rutile tin dioxide [P4₂/mnm], N–N defect pair (N_O–N_O), charge 0, spin 1, about C2h symmetry, nucleus: Sn with 5 O at 2.04 to 2.08 Å and 1 N at 2.11 Å, 2.11 Å from the atom with the most spin, mean of 4 alike by HSE (remark: the isotropic part lacks core polarization) → isotropic ¹¹⁹Sn hyperfine coupling a 176 MHz, axial ¹¹⁹Sn hyperfine coupling b (A∥ = a + 2b) 4.97 MHz
monoclinic HfO2 [P21/c], N on O's site next to Sn on Hf's site, charge 0, spin 1/2, on the O site with 3 Hf at a mean 2.08 Å, about C1 symmetry, nucleus: Sn with 5 O at 2.03 to 2.15 Å and 1 N at 2.06 Å, part of the defect, 2.06 Å from the atom with the most spin by DD-PBE0 on HSE06 geometries (remark: this charge is never the stable one; the isotropic part lacks core polarization) → isotropic ¹¹⁹Sn hyperfine coupling a 472 MHz, axial ¹¹⁹Sn hyperfine coupling b (A∥ = a + 2b) 9.87 MHz